Computed values

* BaMn2C2 (I4/mmm): r2SCAN average atomic basin volume of barium from Bader analysis 25.2 Å^3, average atomic basin volume of manganese from Bader analysis 10.3 Å^3, average atomic basin volume of carbon from Bader analysis 15.3 Å^3
* Zr3AsP2 (P6_3/mmc): r2SCAN average atomic basin volume of zirconium from Bader analysis 13.9 Å^3, average atomic basin volume of arsenic from Bader analysis 26.3 Å^3, average atomic basin volume of phosphorus from Bader analysis 23.6 Å^3
* Y2Ni3AlSi4 (P-4m2): r2SCAN average atomic basin volume of yttrium from Bader analysis 14.4 Å^3, average atomic basin volume of nickel from Bader analysis 15.2 Å^3, average atomic basin volume of aluminum from Bader analysis 6.8 Å^3, average atomic basin volume of silicon from Bader analysis 17.8 Å^3
* NaC2N3 (P2_1/c): r2SCAN average atomic basin volume of sodium from Bader analysis 9.2 Å^3, average atomic basin volume of carbon from Bader analysis 5.7 Å^3, average atomic basin volume of nitrogen from Bader analysis 17.7 Å^3
* ordered Mg0.5Cd0.5S (P3m1): r2SCAN average atomic basin volume of magnesium from Bader analysis 6.5 Å^3, average atomic basin volume of cadmium from Bader analysis 20.2 Å^3, average atomic basin volume of sulfur from Bader analysis 34.7 Å^3
* ZrHSeI (R3m): r²SCAN+rVV10 average atomic basin volume of zirconium from Bader analysis 12.8 Å^3, average atomic basin volume of hydrogen from Bader analysis 6.1 Å^3, average atomic basin volume of selenium from Bader analysis 30.2 Å^3, average atomic basin volume of iodine from Bader analysis 34.2 Å^3
* Pd6ScO8 (Fm-3m): r2SCAN average atomic basin volume of palladium from Bader analysis 19.5 Å^3, average atomic basin volume of scandium from Bader analysis 8.4 Å^3, average atomic basin volume of oxygen from Bader analysis 10.5 Å^3
* NiPd4Cu5 (P4/mmm): r2SCAN average atomic basin volume of nickel from Bader analysis 11.2 Å^3, average atomic basin volume of palladium from Bader analysis 15.6 Å^3, average atomic basin volume of copper from Bader analysis 10.9 Å^3